[r2SCAN molecular dynamics] rearranged form of amorphous HfO2 with F, recoil ejection of HfF from the surface, kick along the outward normal to the group HfF as a whole with ligands that it shared with its neighbours, which has 4 Hf-O, 2 Hf-F and 1 F-Hf bonds to the surface and whose Hf lies 3.49 Å below the highest atom, 1.19 nm² cell at 0 K, one trajectory after a recoil of 26.12 eV, the departing fragment being the kicked atoms with any ligands that hung on them, less any that have broken away (remark: a learned potential made the glass): F_max, restoring force on the departing fragment = 8.63 eV/Å, rise of the leaving fragment at the point of greatest force pulling it back = 0.95 Å